Y2Cr2Ni15 [R-3m] was studied in r2SCAN, where its Js equals 0.30 T and its spin polarisation at the Fermi level equals -59 %.
Li2UNpN4 [#119] was studied in r2SCAN, where its Js equals 0.33 T.
Rb2HgUCl6 [#11] was studied in r2SCAN+rVV10, where its Js equals 0.069 T.
CrNi3Rh2 [#12] was studied in r2SCAN, where its Js equals 0.48 T and its spin polarisation at the Fermi level equals -34 %.
Co(O2)F2 [#13] was studied in r2SCAN+U+rVV10, where its Js equals 0.51 T.
Ag2NiCoF7 [#74] was studied in r2SCAN+U, where its Js equals 0.16 T.
NaCrPuO6 [P21/c] was studied in r2SCAN, where its Js equals 0.27 T.
Within r2SCAN+U+rVV10, Fe(CF3SO3)2·6H2O [P-1] is found to have a Js of 0.13 T.
CsYb2F7 [#65] was studied in r2SCAN, where its Js equals 0.14 T.
Ba3AsS [#11] was studied in r2SCAN+rVV10, where its Js equals 0.001 T and its spin polarisation at the Fermi level equals 2 %.
Within r2SCAN, PdPt2F9 [#5] is found to have a Js of 0.071 T.
UFe5Si3 [#123] was studied in r2SCAN, where its Js equals 0.80 T and its spin polarisation at the Fermi level equals -29 %.
Within r2SCAN, Ra2AmTaO6 [R-3] is found to have a Js of 0.43 T.